aqueous [PtCl(OH)3(H2O)2]/[PtCl(OH)3]²⁻ couple, [PtCl(OH)3(H2O)2] + 2 e⁻ ⇌ [PtCl(OH)3]²⁻ + 2 H2O; ωB97M-V/SMD//B3LYP-D4 with 12 explicit outer waters plus a DLPNO-CCSD(T) correction found without them (remark: the method's mean absolute error on like measurements is 0.08 V); standard electrode potential relative to the standard hydrogen electrode (SHE): 0.48 V
aqueous [TiOCl2(H2O)3] + e⁻ = [TiCl2(OH)2(H2O)2]⁻; ωB97M-V/C-PCM//B3LYP-D4 with no outer waters and a literature proton hydration energy (remark: the same calculation in ωB97M-V/SMD missed its lab check; a structure keeps a stray imaginary mode); standard electrode potential relative to the standard hydrogen electrode (SHE): 0.00 V
[MoOF(OH)3(H2O)]⁻ + e⁻ ⇌ [MoF(OH)5]²⁻ (aq); r2SCAN-D4/SMD//B3LYP-D4 with no outer waters and a literature proton hydration energy (remark: the same calculation in ωB97M-V/SMD missed its lab check; the method's mean absolute error on like measurements is 0.26 V); standard electrode potential relative to the standard hydrogen electrode (SHE): -1.63 V
aqueous half-reaction [GeCl(OH)3] + 2 e⁻ ⇌ [GeOCl(OH)]²⁻ + H2O; r2SCAN-D4/SMD//B3LYP-D4 with 12 explicit outer waters (remark: the method's mean absolute error on like measurements is 0.30 V); standard electrode potential relative to the standard hydrogen electrode (SHE): -0.72 V
aqueous [WOF3(OH)(H2O)]⁰/⁻ redox couple; LC-ωPBE-D3(BJ)/SMD//B3LYP-D4 with no outer waters and a literature proton hydration energy (remark: the same calculation in ωB97M-V/SMD missed its lab check; the method's mean absolute error on like measurements is 0.44 V); standard electrode potential relative to the standard hydrogen electrode (SHE): -0.21 V
[PtCl(OH)5]²⁻ + 2 H⁺ + 2 e⁻ ⇌ [PtCl(OH)3]²⁻ + 2 H2O couple in water; LC-ωPBE-D3(BJ)/SMD//B3LYP-D4 with no outer waters (remark: the same calculation in ωB97M-V/SMD missed its lab check; the method's mean absolute error on like measurements is 0.44 V); standard electrode potential relative to the standard hydrogen electrode (SHE): 0.93 V
the aqueous half-reaction [Cu(H2PO4)2(H2O)4] + e⁻ ⇌ [Cu(H2PO4)2(H2O)]⁻ + 3 H2O, ligand, in any protonation state: phosphate; r2SCAN-D4/SMD//B3LYP-D4 with no outer waters and a literature proton hydration energy (remark: the same calculation in ωB97M-V/SMD missed its lab check; the method's mean absolute error on like measurements is 0.26 V); standard electrode potential relative to the standard hydrogen electrode (SHE): 0.03 V
aqueous half-reaction [Co(C10H12N2O8)]⁻ + H2O + e⁻ ⇌ [Co(C10H12N2O8)(H2O)]²⁻, ligand, in any protonation state: ethylenediaminetetraacetate; r2SCAN-D4/SMD//B3LYP-D4 with 12 explicit outer waters (remark: the method's mean absolute error on like measurements is 0.30 V); standard electrode potential relative to the standard hydrogen electrode (SHE): -0.13 V
the aqueous half-reaction [Cu(C8H4O4)(H2O)5] + e⁻ ⇌ [Cu(C8H4O4)(H2O)2]⁻ + 3 H2O, ligand, in any protonation state: phthalate; r2SCAN-D4/SMD//B3LYP-D4 with no outer waters and a literature proton hydration energy (remark: the same calculation in ωB97M-V/SMD missed its lab check; the method's mean absolute error on like measurements is 0.26 V); standard electrode potential relative to the standard hydrogen electrode (SHE): -0.08 V